DFT results

At the GGA-PBEsol level, the band of the O-H stretch of OH bonded to Si (one mode per cell) at the reacting site after the step O-HfCl3* + H2 → O-HfHCl2* + HCl (earlier: HfCl4 binds at O-H and loses Cl as HCl) on Q³ α-cristobalite SiO₂(101) surface (4.9 SiOH nm⁻²) (simulation cell of 1.6 nm²) (remark: such values missed their lab check in r2SCAN+rVV10; the product may have lower forms) shows a harm. freq. of 3373 cm^-1. At the r2SCAN+rVV10 level, a loss peak (mostly the antisymmetric Si-N stretch of N bonded to Hf and two Si) in the infrared difference spectrum (after less before, reacting groups only, field normal to the surface, 20 cm-1 line width) of the step N-H* + N-HfCl3* → (N)2HfCl2* + HCl (earlier: HfCl4 binds at N-H and loses Cl as HCl) on β-Si₃N₄(0001) with 6.0 NH₂/nm² and 6.0 NH/nm² (simulation cell of 1.5 nm²) (remark: such values missed their lab check in r2SCAN+rVV10; the product may have lower forms) shows a harm. freq. of 1044 cm^-1. According to r2SCAN+rVV10, the band of the symmetric Si-C stretch of CH3 bonded to Si (mixed with the bend of SiH bonded to three Si; one mode per cell) at the reacting site after the step Si-H* + SiMe3(NMe2) → Si-SiMe3* + HNMe2 on H–Si(111) (one Si–H bond per surface Si) (simulation cell of 1.2 nm²) (remark: the product may have lower forms) has a harm. freq. of 630 cm^-1. At the PBEsol at r2SCAN's lattice level, a pair made of a native nitrogen interstitial and a sulfur dopant on a nitrogen site in wurtzite aluminum nitride in P6₃mc, no. 186 (charge 0, Cs symmetry, local vibrational mode: the 2nd highest of 2) (remark: may lie within the host's longitudinal optical band) shows a harmonic vibrational frequency (72-site supercell, single k-point) of 906 cm^-1. At the r2SCAN+rVV10 level, the band of the Hf-O stretch of OH bonded to Hf and Ru (one mode per cell) at the reacting site after the step O-H* + Ru(EtCp)(dmpd) → O-Ru(EtCp)* + Hdmpd (dmpd = 2,4-dimethylpentadienyl) on hydroxyl-terminated monoclinic HfO₂(1̄11) with 2.3 terminal and 2.3 bridged OH per nm² (simulation cell of 1.3 nm²) (remark: such values missed their lab check in r2SCAN+rVV10; the product may have lower forms) shows a harm. freq. of 516 cm^-1. At the rev-vdW-DF2 level, the band of the antisymmetric C-H stretch of CH3 bonded to N (2 modes per cell) at the reacting site after the step NMe2* → NMe* + CH3* (earlier: NMe2 is adsorbed alone) on Ru(0001) with no preadsorbed species (simulation cell of 1.0 nm²) (remark: such values missed their lab check in r2SCAN+rVV10; the product may have lower forms) shows an intensity-weighted average harmonic wavenumber of 2977 cm^-1. According to r²SCAN, a pair made of a silicon-on-carbon antisite defect and a silicon-on-carbon antisite defect in 4H-silicon carbide in P6₃mc, no. 186 (4H polytype, charge +1, Cs symmetry, local vibrational mode: the highest of 3, in a phonon gap) (remark: its lab check passed, but had no case like this) has a harm. freq. of 678 cm^-1 and a harmonic frequency with the defect's ²⁸Si replaced by ³⁰Si of 674 cm^-1. According to GGA-PBEsol, the band of the antisymmetric N-C stretch of CH3 bonded to N (mixed with the rock of CH3 bonded to N; the higher in wavenumber of 2 such; 3 modes per cell) at the reacting site after the step Hf(NMe2)4 → Hf(NMe2)3* + NMe2* on Ir(111) with no preadsorbed species (simulation cell of 1.0 nm²) (remark: such values missed their lab check in r2SCAN+rVV10; the product may have lower forms) has an intensity-weighted average harmonic wavenumber of 1171 cm^-1.